Relaxed structures from a DFT study of H on Se's site in MgZnSe2 (P-4m2)

They can include metastable forms and reference structures, such as a clean host or a free molecule. Learned potentials proposed many of the starting structures, and made any amorphous part.

A periodic cell (HMg24Se47Zn24, charge -1), relaxed in r2SCAN+rVV10:
96
Lattice="0 8.1612 11.6317 8.1612 -12.2419 0 8.1612 12.2419 0" pbc="T T T"
Mg 8.163 -4.196 0.035
Mg 4.086 -4.086 0.014
Mg 12.238 -4.086 0.014
Mg 8.165 -0.01 0.039
Mg 4.066 4.006 0.049
Mg 12.275 4.009 0.05
Mg 8.166 4.059 0.025
Mg 8.161 8.263 0.025
H 8.168 -10.223 0.109
Mg 4.064 0.06 0.065
Mg 12.268 0.055 0.061
Se 8.168 -6.332 1.472
Se 8.164 -2.101 1.521
Se 4.074 -2.037 1.535
Se 12.256 -2.039 1.533
Se 4.069 6.1 1.524
Se 12.26 6.102 1.527
Se 8.163 6.158 1.496
Se 8.157 10.394 1.472
Se 3.842 2.04 1.622
Se 8.173 2.031 1.573
Se 12.504 2.035 1.622
Zn 5.987 2.039 2.842
Zn 10.351 2.033 2.847
Zn 6.154 -6.183 2.912
Zn 10.178 -6.184 2.912
Zn 6.118 -2.055 2.912
Zn 10.21 -2.056 2.908
Zn 6.12 6.122 2.889
Zn 10.207 6.124 2.887
Zn 6.146 10.246 2.919
Zn 10.172 10.249 2.909
Zn 1.198 2.035 3.028
Zn 15.056 2.042 3.011
Se 6.129 -4.111 4.276
Se 10.199 -4.11 4.275
Se 6.115 0.005 4.265
Se 10.211 0.001 4.269
Se 2.025 4.069 4.33
Se 6.123 4.074 4.262
Se 10.207 4.072 4.259
Se 14.3 4.083 4.345
Se 6.138 8.165 4.269
Se 10.19 8.171 4.267
Se 6.14 12.231 4.334
Se 10.177 12.236 4.326
Mg 8.165 -4.083 5.813
Mg 4.072 0.003 5.8
Mg 8.161 0.004 5.787
Mg 12.247 -0.003 5.81
Mg 4.085 4.066 5.803
Mg 8.165 4.075 5.788
Mg 12.239 4.069 5.806
Mg 4.09 8.146 5.794
Mg 12.235 8.149 5.793
Mg 8.165 8.15 5.817
Mg 0.005 4.121 5.87
Mg 8.159 12.17 5.869
Se 8.168 -2.035 7.329
Se 4.075 2.034 7.343
Se 8.165 2.041 7.325
Se 12.252 2.036 7.343
Se 4.103 6.11 7.336
Se 8.166 6.107 7.345
Se 12.225 6.114 7.336
Se 4.099 10.185 7.326
Se 12.232 10.193 7.321
Se 8.167 -6.088 7.384
Se 8.167 10.147 7.4
Se 8.164 14.263 7.354
Zn 6.111 -2.042 8.707
Zn 10.221 -2.045 8.713
Zn 6.12 2.04 8.714
Zn 10.207 2.04 8.716
Zn 2.067 6.113 8.735
Zn 6.131 6.118 8.744
Zn 10.199 6.119 8.745
Zn 14.264 6.111 8.724
Zn 6.129 14.262 8.746
Zn 10.2 14.257 8.745
Zn 6.114 10.174 8.757
Zn 10.223 10.178 8.757
Se 6.098 0.004 10.075
Se 10.234 0.005 10.082
Se 2.041 4.073 10.121
Se 6.132 4.067 10.12
Se 10.194 4.068 10.121
Se 14.283 4.077 10.122
Se 2.079 8.153 10.088
Se 14.246 8.153 10.077
Se 6.114 12.223 10.137
Se 10.225 12.221 10.142
Se 6.112 8.142 10.152
Se 10.221 8.145 10.151
Mg 8.159 -3.827 11.543
Mg 8.164 -0.282 11.553

A periodic cell (HMg24Se47Zn24, atomic moments summing to 0.4 μB), relaxed in r2SCAN+rVV10:
96
Lattice="0 8.1612 11.6317 8.1612 -12.2419 0 8.1612 12.2419 0" pbc="T T T"
Mg 8.144 -4.177 0.021
Mg 4.068 -4.09 0.02
Mg 12.235 -4.094 0.018
Mg 8.152 -0.033 0.006
Mg 8.148 4.104 0.021
Mg 8.156 8.239 0.034
Mg 8.193 -11.952 0.283
Mg 8.103 -8.45 0.257
H 0.9 1.951 1.397
Se 8.152 -2.097 1.518
Se 4.077 -2.043 1.534
Se 12.235 -2.047 1.532
Se 4.192 2.027 1.486
Se 8.152 2.032 1.514
Se 12.11 2.031 1.478
Se 4.075 6.105 1.54
Se 12.226 6.107 1.538
Se 8.154 6.162 1.541
Se 8.144 -6.247 1.553
Se 8.157 10.311 1.559
Zn 2.063 1.987 2.676
Zn 14.225 2.071 2.7
Zn 10.197 -6.167 2.93
Zn 6.099 -6.142 2.935
Zn 6.119 -2.054 2.912
Zn 10.191 -2.064 2.907
Zn 6.157 2.034 2.936
Zn 10.148 2.03 2.935
Zn 6.112 6.121 2.927
Zn 10.191 6.115 2.928
Zn 6.106 10.217 2.935
Zn 10.205 10.202 2.933
Se 2.025 0.056 4.23
Se 14.283 0.072 4.227
Se 1.998 3.968 4.208
Se 6.115 -4.097 4.299
Se 10.189 -4.115 4.293
Se 6.125 -0.017 4.303
Se 10.196 -0.027 4.299
Se 14.264 4.028 4.258
Se 6.105 4.078 4.316
Se 10.199 4.073 4.319
Se 6.102 8.172 4.307
Se 10.203 8.163 4.31
Mg 8.153 -4.09 5.829
Mg 4.061 0.006 5.802
Mg 8.162 -0.032 5.84
Mg 12.257 0.012 5.805
Mg 4.027 4.045 5.805
Mg 8.151 4.046 5.842
Mg 12.248 4.056 5.848
Mg 16.304 4.072 5.783
Mg 12.244 8.144 5.841
Mg 4.059 8.154 5.839
Mg 8.151 8.155 5.824
Mg 8.147 12.271 5.774
Se 8.16 -6.135 7.349
Se 8.16 6.102 7.342
Se 8.155 10.225 7.311
Se 12.242 10.205 7.347
Se 8.148 14.293 7.334
Se 8.157 -2.063 7.369
Se 4.082 2.02 7.369
Se 8.157 2.001 7.38
Se 12.205 2.014 7.392
Se 4.03 6.099 7.356
Se 12.279 6.112 7.384
Se 4.06 10.209 7.354
Zn 6.103 6.088 8.706
Zn 10.2 6.098 8.725
Zn 6.121 10.201 8.711
Zn 10.189 10.206 8.713
Zn 6.117 14.288 8.726
Zn 10.181 14.295 8.722
Zn 6.11 -2.057 8.759
Zn 10.194 -2.045 8.77
Zn 6.129 1.993 8.774
Zn 10.163 1.977 8.81
Zn 2.002 6.149 8.784
Zn 14.321 6.153 8.799
Se 2.026 4.086 10.131
Se 6.109 4.058 10.121
Se 10.187 4.057 10.13
Se 14.286 4.082 10.133
Se 6.127 8.141 10.077
Se 10.185 8.152 10.089
Se 6.123 12.242 10.101
Se 10.171 12.25 10.097
Se 6.16 -0.05 10.191
Se 10.107 -0.064 10.237
Se 1.977 8.188 10.202
Se 14.369 8.199 10.216
Mg 4.099 8.144 11.611
Mg 12.229 8.143 11.61
Mg 4.086 12.239 11.623
Mg 12.207 12.243 11.618

A periodic cell (HMg12Se23Zn12, charge +1), relaxed in r2SCAN+rVV10:
48
Lattice="-4.0806 -8.1612 -5.8158 4.0806 -8.1612 5.8158 -8.1612 4.0806 5.8158" pbc="T T T"
Zn -6.049 -5.986 -3.187
Se -6.062 -8.002 -1.687
Se -6.111 -4.085 -1.595
Se -2.097 -12.235 -1.501
Se -2.04 -8.187 -1.489
Se -2.037 -4.064 -1.482
Mg -8.084 -8.125 -0.089
Mg -4.138 -8.107 -0.007
Mg -8.116 -4.136 -0.016
Mg -4.133 -4.118 0.022
Mg 0.008 -8.235 0.062
Mg 0.037 -4.065 0.052
Mg -0.213 -12.421 0.197
H -0.732 -13.988 1.422
Se -4.126 -10.145 1.524
Se -8.12 -6.146 1.529
Se -0.031 -6.137 1.523
Se -8.064 -2.046 1.478
Se -4.054 -2.028 1.484
Se -0.033 -10.29 1.573
Se -4.147 -6.126 1.582
Se 0.04 -1.994 1.565
Zn -6.154 -10.127 2.919
Zn -2.097 -10.149 2.933
Zn -10.121 -6.14 2.907
Zn -2.073 -6.08 2.905
Zn -6.033 -2.041 2.922
Zn -2.044 -1.97 2.901
Zn -6.159 -6.163 3.024
Zn -9.618 -2.043 3.281
Se -6.099 -12.192 4.301
Se -2.113 -8.113 4.298
Se 1.97 -8.124 4.265
Se -6.144 -4.071 4.324
Se -2.094 -4.016 4.258
Se -6.113 0.01 4.295
Se -6.287 -8.206 4.455
Mg -4.146 -8.111 5.829
Mg -0.074 -8.129 5.81
Mg -4.094 -4.041 5.831
Mg -0.089 -4.017 5.798
Se -0.053 -6.071 7.291
Se -4.082 -1.976 7.317
Se -4.083 -6.083 7.363
Zn -6.122 -6.105 8.706
Zn -2.034 -6.104 8.742
Zn -6.131 -1.983 8.683
Mg -4.119 -4.3 11.444

A periodic cell (HMg12Se23Zn12, charge +1), relaxed in r2SCAN+rVV10 with forces of up to 0.11 eV/Å left:
48
Lattice="-4.0806 -8.1612 -5.8158 4.0806 -8.1612 5.8158 -8.1612 4.0806 5.8158" pbc="T T T"
Zn -6.04 -6.082 -3.222
Se -6.071 -8.061 -1.696
Se -6.09 -4.158 -1.65
Se -2.09 -12.259 -1.526
Se -2.035 -8.21 -1.504
Se -2.027 -4.087 -1.5
Mg -8.094 -8.154 -0.096
Mg -8.117 -4.162 -0.071
Mg -4.138 -8.143 -0.022
Mg -4.124 -4.151 -0.014
Mg -0.178 -12.432 0.131
Mg 0.012 -8.254 0.052
H -0.707 -14.18 1.309
Se -8.06 -2.079 1.445
Se -4.12 -10.189 1.503
Se -8.131 -6.158 1.5
Se -0.025 -6.14 1.493
Se -4.058 -2.064 1.455
Se 0.034 -1.967 1.536
Se -0.004 -10.326 1.553
Se -4.144 -6.153 1.552
Zn -6.148 -10.183 2.902
Zn -2.078 -10.206 2.895
Zn -10.137 -6.155 2.882
Zn -2.069 -6.123 2.876
Zn -6.036 -2.063 2.896
Zn -2.047 -2.023 2.876
Zn -6.164 -6.18 2.984
Zn -9.6 -2.071 3.263
Se -2.093 -4.064 4.237
Se -6.161 -12.206 4.333
Se -2.104 -8.166 4.26
Se 1.989 -8.142 4.268
Se -6.15 -4.095 4.297
Se -6.113 -0.014 4.275
Se -6.262 -8.232 4.413
Mg -0.073 -8.159 5.783
Mg 3.994 -8.16 5.782
Mg -4.13 -8.133 5.803
Mg -4.1 -4.068 5.806
Mg -0.083 -4.056 5.775
Mg -8.119 0.037 5.852
Se -4.074 -6.107 7.34
Se -0.064 -6.103 7.282
Se -4.081 -2.009 7.3
Zn -6.095 -6.125 8.708
Zn -6.133 -2.025 8.666
Zn -2.05 -6.111 8.754

A periodic cell (HMg12Se23Zn12, charge +1), relaxed in r2SCAN+rVV10 with forces of up to 0.17 eV/Å left:
48
Lattice="-4.0806 -8.1612 -5.8158 4.0806 -8.1612 5.8158 -8.1612 4.0806 5.8158" pbc="T T T"
Zn -6.049 -6.083 -3.194
Se -6.048 -8.043 -1.672
Se -6.066 -4.135 -1.64
Se -2.067 -12.228 -1.507
Se -2.016 -8.173 -1.49
Se -2.003 -4.068 -1.491
Mg -8.074 -8.128 -0.073
Mg -8.098 -4.133 -0.06
Mg -0.097 -16.207 0.047
Mg -4.112 -8.107 0.001
Mg -4.102 -4.117 0.001
Mg -0.157 -12.393 0.145
Mg 0.033 -8.218 0.066
H -0.686 -14.224 1.296
Se -4.107 -10.156 1.524
Se -8.11 -6.128 1.516
Se -0.005 -6.106 1.51
Se -8.032 -2.052 1.461
Se -4.031 -2.032 1.472
Se 0.055 -1.923 1.544
Se 0.014 -10.293 1.565
Se -4.124 -6.118 1.572
Zn -6.132 -10.16 2.93
Zn -2.061 -10.176 2.909
Zn -10.121 -6.127 2.892
Zn -2.046 -6.094 2.895
Zn -6.009 -2.035 2.913
Zn -2.015 -2.002 2.889
Zn -6.145 -6.149 3.002
Zn -9.568 -2.062 3.28
Se -2.087 -8.137 4.278
Se 2.006 -8.113 4.297
Se -6.125 -4.064 4.315
Se -2.073 -4.036 4.256
Se -6.09 0.012 4.297
Se -6.165 -12.169 4.378
Se -6.241 -8.197 4.429
Mg -4.111 -8.101 5.826
Mg -0.059 -8.122 5.805
Mg -4.079 -4.035 5.827
Mg -0.063 -4.021 5.795
Mg -8.101 0.074 5.866
Se -0.054 -6.068 7.304
Se -4.064 -1.979 7.324
Se -4.058 -6.074 7.362
Zn -6.079 -6.093 8.732
Zn -6.117 -1.999 8.693
Zn -2.055 -6.073 8.8

A periodic cell (HMg24Se47Zn24, charge -1), relaxed in r2SCAN+rVV10:
96
Lattice="0 8.1612 11.6317 8.1612 -12.2419 0 8.1612 12.2419 0" pbc="T T T"
Mg 8.162 -4.184 0.011
Mg 4.072 -4.09 0.003
Mg 12.243 -4.08 0.014
Mg 8.14 4.106 0.003
Mg 8.153 8.26 0.026
Mg 8.109 -11.778 0.433
Mg 7.974 -8.563 0.37
H 1.209 1.847 1.403
Se 8.152 -6.247 1.531
Se 8.178 -2.091 1.502
Se 4.1 -2.035 1.512
Se 12.255 -2.036 1.525
Se 4.312 2.033 1.484
Se 8.199 2.036 1.504
Se 12.117 2.039 1.472
Se 4.083 6.112 1.534
Se 12.234 6.113 1.527
Se 8.154 6.169 1.527
Se 8.176 10.341 1.53
Zn 14.545 2.105 2.184
Zn 2.201 1.951 2.697
Zn 6.116 -6.171 2.943
Zn 10.191 -6.17 2.916
Zn 6.142 -2.053 2.897
Zn 10.218 -2.057 2.902
Zn 6.236 2.036 2.942
Zn 10.196 2.03 2.929
Zn 6.12 6.125 2.927
Zn 10.199 6.113 2.916
Zn 10.217 10.215 2.9
Zn 6.145 10.263 2.939
Se 14.313 0.146 4.132
Se 2.034 3.966 4.196
Se 14.285 3.963 4.161
Se 6.125 -4.09 4.286
Se 10.194 -4.11 4.289
Se 2.084 0.031 4.253
Se 6.166 -0.021 4.307
Se 10.219 -0.023 4.302
Se 6.127 4.086 4.323
Se 10.206 4.077 4.312
Se 6.103 8.182 4.297
Se 10.205 8.167 4.29
Mg 8.124 -8.171 5.717
Mg 12.334 0.019 5.746
Mg 8.134 12.281 5.711
Mg 8.156 -4.082 5.831
Mg 4.103 -0.001 5.815
Mg 12.309 4.033 5.777
Mg 4.035 4.077 5.801
Mg 8.172 4.057 5.848
Mg 4.065 8.174 5.841
Mg 8.154 8.168 5.808
Mg 12.249 8.15 5.824
Mg 8.194 -0.04 5.855
Se 8.155 -6.146 7.325
Se 8.156 6.118 7.335
Se 12.28 6.094 7.34
Se 4.052 10.234 7.349
Se 8.15 10.242 7.289
Se 8.15 14.3 7.297
Se 8.156 -2.064 7.386
Se 4.086 2.042 7.35
Se 8.164 2.008 7.374
Se 12.206 2.009 7.369
Se 4.019 6.124 7.365
Se 12.258 10.196 7.351
Zn 6.099 6.104 8.703
Zn 10.215 6.086 8.701
Zn 6.117 10.221 8.695
Zn 10.186 10.214 8.693
Zn 6.12 14.299 8.702
Zn 10.175 14.305 8.698
Zn 6.114 -2.057 8.802
Zn 10.19 -2.046 8.808
Zn 10.174 1.94 8.815
Zn 6.125 2 8.763
Zn 1.968 6.191 8.801
Zn 14.306 6.174 8.775
Se 10.203 4.05 10.111
Se 2.024 4.096 10.114
Se 6.12 4.071 10.109
Se 14.285 4.089 10.115
Se 10.193 8.147 10.057
Se 6.125 8.159 10.069
Se 6.107 12.259 10.091
Se 10.157 12.262 10.072
Se 6.135 -0.013 10.169
Se 1.919 8.202 10.249
Se 14.368 8.176 10.213
Se 10.049 -0.074 10.281
Mg 8.166 8.137 11.616
Mg 4.078 8.167 11.597
Mg 12.23 8.174 11.607
Mg 4.059 12.233 11.622
Mg 12.189 12.229 11.611

A periodic cell (HMg12Se23Zn12, charge -1), relaxed in r2SCAN+rVV10 with forces of up to 0.12 eV/Å left:
48
Lattice="-4.0806 -8.1612 -5.8158 4.0806 -8.1612 5.8158 -8.1612 4.0806 5.8158" pbc="T T T"
Mg -3.952 -7.725 -5.355
Zn -6.275 -6.143 -3.176
Zn -1.958 -10.238 -2.79
Se -6.089 -4.17 -1.668
Se -6.096 -8.105 -1.635
Se -1.997 -8.075 -1.632
Se -2.004 -4.175 -1.624
Se -1.873 -12.283 -1.348
Mg -4.025 -8.139 -0.097
Mg -4.038 -4.125 -0.101
Mg -4.053 -12.236 -0.017
Mg -8.098 -8.152 -0.015
Mg -8.084 -4.104 -0.047
Mg -0.012 -4.044 -0.014
Mg 0.153 -12.655 0.445
H -1.21 -14.316 1.332
Se 0.045 -10.273 1.547
Se -4.094 -10.169 1.493
Se -8.112 -6.133 1.537
Se -4.071 -6.132 1.505
Se 0.077 -6.12 1.534
Se -7.964 -2.065 1.459
Se -4.009 -2.079 1.464
Se 0.102 -1.96 1.547
Zn -10.408 -2.025 2.229
Zn -2.031 -10.212 2.86
Zn -2.001 -6.121 2.857
Zn -6.021 -2.049 2.904
Zn -1.977 -2.035 2.855
Zn -6.089 -10.188 2.976
Zn -6.095 -6.162 2.954
Zn 2.097 -6.115 3.004
Zn 2.036 -10.162 3.055
Se -2.007 -8.164 4.242
Se -6.067 -4.088 4.307
Se -2.01 -4.069 4.254
Se -6.091 -0.006 4.314
Se -6.169 -12.203 4.404
Se -6.139 -8.174 4.39
Se 2.19 -8.106 4.469
Mg -4.024 -8.162 5.821
Mg 0.016 -8.149 5.804
Mg -8.164 -4.116 5.789
Mg -4.031 -4.072 5.841
Se -0.266 -6.105 7.309
Se -4.152 -6.107 7.368
Se -4.037 -2.023 7.36
Zn -2.188 -6.074 8.825

A periodic cell (HMg12Se23Zn12, charge -1), relaxed in r2SCAN+rVV10 with forces of up to 0.11 eV/Å left:
48
Lattice="-4.0806 -8.1612 -5.8158 4.0806 -8.1612 5.8158 -8.1612 4.0806 5.8158" pbc="T T T"
Mg -3.849 -7.781 -5.395
Zn -6.276 -6.02 -3.146
Se -6.067 -8.052 -1.661
Se -1.976 -8.095 -1.626
Se -2.005 -4.214 -1.642
Se -6.089 -4.107 -1.596
Se -1.863 -12.283 -1.355
Mg -4.011 -8.133 -0.1
Mg -4.007 -4.12 -0.08
Mg -4.037 -12.229 -0.015
Mg -8.063 -8.147 -0.027
Mg -8.091 -4.1 -0.01
Mg -0.017 -4.078 -0.024
Mg 0.097 -12.685 0.473
H -1.194 -14.093 1.348
Se -4.079 -10.16 1.497
Se -8.102 -6.143 1.548
Se -4.064 -6.135 1.517
Se 0.091 -6.143 1.537
Se -7.97 -2.062 1.483
Se -3.991 -2.07 1.475
Se 0.117 -1.986 1.529
Se 0.059 -10.3 1.567
Zn -10.404 -2.133 2.235
Zn -2.022 -10.185 2.88
Zn -1.989 -6.103 2.868
Zn -6.008 -2.067 2.916
Zn -1.954 -2.005 2.861
Zn -6.077 -10.19 2.979
Zn -10.12 -6.173 3.021
Zn -6.088 -6.181 2.975
Zn 2.111 -6.123 3.009
Zn 2.05 -10.181 3.078
Se -2.002 -8.14 4.269
Se -6.061 -4.105 4.326
Se -1.999 -4.047 4.264
Se -6.079 -0.025 4.327
Se -6.128 -12.232 4.374
Se -6.169 -8.193 4.426
Se 2.24 -8.111 4.491
Mg -4.038 -8.17 5.831
Mg 0.047 -8.148 5.804
Mg -8.158 -4.151 5.807
Mg -4.019 -4.076 5.852
Se -0.248 -6.106 7.303
Se -4.149 -6.115 7.374
Se -4.025 -2.019 7.359
Zn -2.171 -6.112 8.812

A periodic cell (HMg12Se23Zn12, atomic moments summing to 0.4 μB), relaxed in r2SCAN+rVV10 with forces of up to 0.15 eV/Å left:
48
Lattice="-4.0806 -8.1612 -5.8158 4.0806 -8.1612 5.8158 -8.1612 4.0806 5.8158" pbc="T T T"
Mg -4.124 -7.889 -5.572
Zn -6.249 -6.119 -3.174
Se -6.142 -8.092 -1.651
Se -6.143 -4.138 -1.661
Se -2.08 -8.091 -1.639
Se -2.085 -4.129 -1.621
Se -1.989 -12.257 -1.432
Mg -4.121 -8.12 -0.078
Mg -8.147 -4.112 -0.06
Mg -4.13 -4.122 -0.072
Mg -0.045 -8.177 -0.044
Mg -0.042 -4.052 -0.043
Mg -0.011 -12.567 0.331
H 0.932 -14.254 1.429
Se -4.064 -2.058 1.448
Se -8.022 -2.044 1.431
Se -0.04 -10.258 1.514
Se -4.154 -10.155 1.487
Se -8.156 -6.129 1.516
Se -4.137 -6.126 1.516
Se -0.007 -6.109 1.502
Se 0.021 -1.974 1.513
Zn -10.123 -2.015 2.665
Zn -6.157 -10.162 2.946
Zn -2.108 -10.19 2.862
Zn 1.983 -10.151 2.941
Zn -10.177 -6.16 2.933
Zn -2.063 -6.096 2.857
Zn 2.019 -6.093 2.936
Zn -6.056 -2.041 2.894
Zn -2.043 -2.023 2.856
Zn -6.161 -6.154 2.959
Se -2.076 -8.144 4.229
Se -2.072 -4.052 4.241
Se -6.13 -4.073 4.288
Se -6.136 0.005 4.28
Se -6.22 -12.176 4.385
Se -6.225 -8.178 4.397
Se 2.06 -8.116 4.369
Mg -4.091 -8.123 5.784
Mg -0.062 -8.136 5.789
Mg -4.088 -4.05 5.818
Mg -0.04 -4.045 5.778
Mg -4.068 0.011 5.778
Se -4.161 -6.09 7.346
Se -0.227 -6.083 7.297
Se -4.101 -2.01 7.341
Zn -2.188 -6.061 8.8

A periodic cell (HMg12Se23Zn12, atomic moments summing to 0.3 μB), relaxed in r2SCAN+rVV10 with forces of up to 0.16 eV/Å left:
48
Lattice="-4.0806 -8.1612 -5.8158 4.0806 -8.1612 5.8158 -8.1612 4.0806 5.8158" pbc="T T T"
Zn -6.082 -6.095 -3.074
Se -6.113 -8.083 -1.565
Se -6.114 -4.099 -1.57
Se -2.023 -12.218 -1.496
Se -2.021 -8.146 -1.481
Se -2.018 -4.031 -1.487
Mg -4.095 -12.214 -0.01
Mg -8.132 -8.127 -0.002
Mg -4.118 -8.116 0.014
Mg -8.154 -4.1 -0.039
Mg -4.116 -4.075 0.004
Mg -0.009 -15.859 0.103
Mg -0.01 -12.64 0.099
Mg 0.033 -8.249 0.083
Mg 0.035 -3.93 0.081
Se 0.016 -10.394 1.507
Se -4.079 -10.171 1.519
Se -8.138 -6.093 1.546
Se -4.084 -6.092 1.545
Se 0.019 -6.089 1.499
Se -8.056 -2.021 1.486
Se -4.04 -2.012 1.507
Se 0.029 -1.786 1.511
H -0.808 -14.261 1.609
Zn -6.098 -10.175 2.945
Zn -2.024 -10.208 2.89
Zn -10.183 -6.106 2.901
Zn -2.016 -6.093 2.888
Zn 2.051 -6.091 2.924
Zn -6.03 -2.012 2.934
Zn -2 -1.978 2.904
Zn -6.109 -6.111 2.961
Zn -9.667 -2.01 3.232
Se -6.153 -12.207 4.33
Se -2.037 -8.15 4.25
Se -6.146 -8.144 4.334
Se 2.059 -8.126 4.32
Se -6.117 -4.051 4.32
Se -2.033 -4.038 4.255
Se -6.12 0.032 4.312
Mg -4.075 -8.101 5.789
Mg -0.017 -8.123 5.799
Mg -4.052 -4.033 5.823
Se -4.078 -6.084 7.343
Se -0.072 -6.092 7.322
Se -4.058 -2 7.354
Zn -6.113 -6.069 8.708
Zn -2.055 -6.072 8.76

A periodic cell (HMg12Se23Zn12, charge +1), relaxed in HSE06:
48
Lattice="-4.0806 -8.1612 -5.8158 4.0806 -8.1612 5.8158 -8.1612 4.0806 5.8158" pbc="T T T"
Zn -6.63 -6.123 -2.61
Se -2.028 -12.251 -1.538
Se -6.114 -8.178 -1.519
Se -2.026 -8.191 -1.484
Se -6.117 -4.066 -1.515
Se -2.03 -4.043 -1.473
Mg -0.015 -16.02 0.005
Mg -0.019 -12.547 0.013
Mg -4.077 -12.208 -0.047
Mg -4.081 -8.121 0.031
Mg -8.175 -4.089 0.026
Mg -4.086 -4.128 0.043
Mg 0.025 -8.273 0.071
Mg 0.032 -3.969 0.068
H -0.051 -14.286 0.704
Se 0.005 -10.408 1.492
Se -4.084 -10.197 1.492
Se -8.14 -6.13 1.524
Se -0.002 -6.12 1.466
Se -8.086 -2.018 1.503
Se -4.063 -2.047 1.505
Se 0.03 -1.834 1.49
Se -4.094 -6.129 1.572
Zn -2.041 -10.196 2.847
Zn -6.104 -10.202 2.905
Zn -10.18 -6.135 2.881
Zn -2.009 -6.122 2.892
Zn 2.011 -6.127 2.885
Zn -6.049 -2.04 2.945
Zn -2.008 -2.049 2.851
Zn -6.136 -6.138 2.963
Zn -9.659 -2.033 3.288
Se -6.128 -12.221 4.32
Se -6.143 -8.194 4.325
Se -2.033 -8.179 4.262
Se 2.046 -8.16 4.286
Se -6.134 -4.082 4.319
Se -2.033 -4.067 4.26
Se -6.117 0.014 4.315
Mg -0.001 -8.192 5.782
Mg -4.074 -8.129 5.783
Mg -4.066 -4.066 5.799
Mg -4.084 -0.033 5.854
Se -4.095 -6.111 7.321
Se -0.086 -6.114 7.28
Se -4.077 -2.061 7.354
Zn -6.125 -6.108 8.695
Zn -2.113 -6.104 8.751

A periodic cell (HMg12Se23Zn12, net moment 1 μB), relaxed in HSE06:
48
Lattice="-4.0806 -8.1612 -5.8158 4.0806 -8.1612 5.8158 -8.1612 4.0806 5.8158" pbc="T T T"
Mg -4.064 -7.866 -5.507
H -3.188 -6.267 -4.363
Zn -6.233 -6.106 -3.134
Zn -2.024 -10.253 -2.877
Se -2.045 -8.16 -1.562
Se -6.104 -8.109 -1.632
Se -2.064 -4.188 -1.595
Se -6.111 -4.142 -1.613
Se -2.016 -12.284 -1.449
Mg -8.122 -8.17 -0.027
Mg -4.099 -8.158 -0.042
Mg -0.018 -8.214 0.007
Mg -8.129 -4.132 -0.034
Mg -4.094 -4.148 -0.037
Mg -0.033 -4.075 -0.015
Mg -0.082 -12.5 0.25
Se -0.008 -10.29 1.549
Se -4.134 -10.189 1.517
Se -8.153 -6.156 1.532
Se -4.13 -6.159 1.543
Se 0.003 -6.137 1.519
Se -8.027 -2.081 1.471
Se -4.056 -2.082 1.474
Se 0.028 -1.979 1.51
Zn -10.146 -2.124 2.71
Zn -2.078 -10.207 2.894
Zn 2.033 -6.152 2.945
Zn -2.054 -6.129 2.888
Zn -6.053 -2.068 2.924
Zn -2.025 -2.044 2.875
Zn -6.147 -10.211 2.964
Zn 2.016 -10.195 2.997
Zn -6.158 -6.188 2.984
Se -2.068 -8.169 4.281
Se -6.123 -4.109 4.322
Se -2.067 -4.077 4.271
Se -6.123 -0.021 4.319
Se -6.203 -12.211 4.415
Se -6.225 -8.222 4.435
Se 2.115 -8.142 4.418
Mg -4.09 -8.166 5.833
Mg -0.024 -8.167 5.806
Mg -4.083 -4.086 5.841
Mg -0.038 -4.071 5.804
Se -0.2 -6.113 7.306
Se -4.086 -2.036 7.348
Se -4.145 -6.122 7.37
Zn -2.162 -6.093 8.82

A periodic cell (HMg12Se23Zn12, charge -1), relaxed in HSE06:
48
Lattice="-4.0806 -8.1612 -5.8158 4.0806 -8.1612 5.8158 -8.1612 4.0806 5.8158" pbc="T T T"
Zn -2.089 -10.137 -2.904
Zn -5.354 -6.094 -2.772
Zn -2.848 -6.097 -2.768
Se -2.064 -12.227 -1.577
Se -2.048 -8.164 -1.466
Se -2.037 -4.049 -1.459
Se -6.108 -8.154 -1.444
Se -6.11 -4.048 -1.418
Mg -4.032 -12.301 0.046
Mg -0.009 -8.253 0.033
Mg -8.164 -8.153 0.024
Mg 0.002 -3.979 0.035
H -0.006 -14.31 0.112
Mg -4.069 -8.212 0.06
Mg -8.17 -4.008 0.072
Mg -4.064 -3.988 0.071
Se 0.043 -10.414 1.457
Se -8.181 -6.104 1.542
Se -4.071 -6.106 1.531
Se -0.006 -6.118 1.481
Se -0.039 -1.831 1.477
Se -4.015 -10.244 1.567
Se -8.445 -2.021 1.626
Se -4.162 -1.986 1.622
Zn -6.069 -10.215 2.926
Zn -1.947 -10.245 2.949
Zn -6.122 -6.108 2.913
Zn -2.027 -6.123 2.922
Zn 2.025 -6.128 2.889
Zn -6.325 -2.024 2.909
Zn -2.052 -1.98 2.948
Se 2.009 -8.201 4.22
Se -6.061 -12.275 4.269
Se -6.071 -8.156 4.282
Se -1.993 -8.168 4.315
Se -6.131 -4.074 4.317
Se -1.995 -4.071 4.304
Se -6.124 0.02 4.311
Mg -8.163 -12.001 5.685
Mg -8.159 -8.453 5.722
Mg -4.056 -4.085 5.812
Mg -4.054 -8.224 5.855
Mg 0.051 -8.127 5.869
Se -3.958 -6.133 7.332
Se 0.332 -6.128 7.416
Se -4.056 -2.048 7.353
Zn -6.062 -6.191 8.683
Zn -1.818 -6.14 8.674
